Calculations on a free-standing α-Al2O3(01-12) slab (corundum, R-3c) with 8 cation layers (top and bottom surfaces each with 1 H2O added per 24 Å², Miller indices of the 4.8 × 4.8 × 13.0 Å cell) with r2SCAN+rVV10 (remark: not checked against measurements) yield an energy relative to bulk corundum (α phase, R-3c) and isolated H2O at 0 K of 191.6 meV per cation.